CoTeI [C2/m], sheet, 3 layers
functional: rVV10
ionization potential: 4.87 eV

Te2SeO7, Bi substituting for Te in a sheet, 1 in 8
functional: HISS
ionization potential: 9.37 eV

NaLiTe [#62], (010) facet, film 6.8 angstroms in thickness
functional: HSE06
ionization potential: 5.27 eV

Ca₃FeN₃ [#63], (001) facet, film 12.4 angstroms in thickness
functional: r2SCAN
ionization potential: 2.99 eV

Sn3S3Se2Te [Cm], sheet, 1 layer
functional: HSE12s+SOC
remark: doubtful
ionization potential: 6.01 eV

Cu₂HfS₂Se [#12], (001) facet, film 19.9 angstroms in thickness
functional: HSE06
ionization potential: 5.09 eV

AsP₃ [#6], two-dimensional (2D) nanosheet, 2 layers thick
functional: SCAN+rVV10
remark: doubtful
ionization potential: 5.51 eV

Mg₆SSe₅ [#12], (010) facet, film 11.5 angstroms in thickness
functional: HSEsol
ionization potential: 5.61 eV

wolframite-type scandium orthoniobate [#13], (110) facet, film 3.7 angstroms in thickness
functional: HSE12s
ionization potential: 8.31 eV

Ga₅P₄Sb [#8], (010) facet, film 7.9 angstroms in thickness
functional: mBEEF
ionization potential: 5.58 eV

K2CdGeO4 [I-4], (100) surface, 5.9 Å film
functional: HISS
ionization potential: 5.81 eV

K2OsO2Cl4 [I4/mmm], (101) surface, 21.7 Å film
functional: HISS
ionization potential: 7.90 eV

Zr₃Se₄Te₂ [#12], two-dimensional (2D) nanosheet, number of layers: 1
functional: HSE06+D3(BJ)
ionization potential: 5.37 eV

zinc(II) oxide (ZnO) [#62], (001) facet, film 13.0 angstroms in thickness
functional: r2SCAN
ionization potential: 5.41 eV
lab value: ZnO (P63mc): ionisation energy 7.82 eV (photothreshold)

BiSbTe3 [R3m], sheet, 3 layers
functional: r2SCAN+D4
remark: doubtful
ionization potential: 5.05 eV

Al2PAs [I-42d], (110) surface, 7.9 Å film
functional: HSE06
ionization potential: 6.07 eV

molybdenum dioxydichloride (MoO₂Cl₂), two-dimensional (2D) nanosheet
functional: r2SCAN
ionization potential: 8.46 eV

LaY₄As₅ [#12], (100) facet, film 11.9 angstroms in thickness
functional: HSE06
remark: doubtful: this k-mesh is coarse for a metal
ionization potential: 4.23 eV

CdIn₄P₄Se [#160], (112̄0) facet, film 8.4 angstroms in thickness
functional: r2SCAN
ionization potential: 5.52 eV

ScSbTe [#139], (100) facet, film 4.1 angstroms in thickness
functional: SCAN+rVV10
ionization potential: 5.12 eV

PdCrO₄ [#109], (100) facet, film 9.5 angstroms in thickness
functional: HSE06
ionization potential: 7.21 eV

LuAlO3 [Pnma], (001) surface, 10.2 Å film
functional: HSE06
ionization potential: 7.20 eV

Ga₅AlP₄As₂ [#8], (010) facet, film 5.8 angstroms in thickness
functional: PBEsol
ionization potential: 5.41 eV

RaAg₂SiSe₄ [#23], (100) facet, film 10.3 angstroms in thickness
functional: PBEsol
remark: doubtful: the cells may differ in a second way, such as a distortion that only some of them made, so their differences needn't come from the stated change
ionization potential: 4.71 eV